Computed values

Within r²SCAN+rVV10, a 5-layer stack of BN in Ab Ba Cb Bc Cb stacking (sites lettered from the bottom, anions in capitals) is found to have an a (constrained to the monolayer lattice constant a_ML) of 2.498 Å. Within LDA, a 5-layer stack of WSe2 in AbA BcB CaC BcB CbC stacking (stacking listed bottom to top, anions in uppercase) (remark: not checked against measurements) is found to have an a (constrained to the monolayer lattice constant a_ML) of 3.252 Å, a potential step (top vacuum minus bottom vacuum) of -66.7 mV and an out-of-plane 2D polarisation (positive upwards) of -0.591 pC/m. Within optB86b-vdW, a vertical stack of 4 WS2 monolayers arranged as AbA CaC AbA BaB (stacking listed bottom to top, anions in uppercase) (remark: not checked against measurements) is found to have an a (constrained to the monolayer lattice constant a_ML) of 3.168 Å, an interlayer binding energy per interface of 25.16 meV/Å^2, a potential step (top vacuum minus bottom vacuum) of -0.4 mV and an out-of-plane 2D polarisation (positive upwards) of -0.004 pC/m. Within LDA, a 5-layer stack of MoS2 in AbA BcB AbA BcB CbC stacking (sites lettered from the bottom, anions in capitals) (remark: not checked against measurements) is found to have an a (constrained to the monolayer lattice constant a_ML) of 3.120 Å, a potential step (top vacuum minus bottom vacuum) of -83.8 mV and an out-of-plane 2D polarisation (positive upwards) of -0.742 pC/m. a 3-layer stack of α-In2Se3 (fourfold side down) in AbBcA BcCaB CaAbC stacking (stacking listed bottom to top, anions in uppercase) was studied in LDA (remark: not checked against measurements), where its a (constrained to the monolayer lattice constant a_ML) equals 3.982 Å.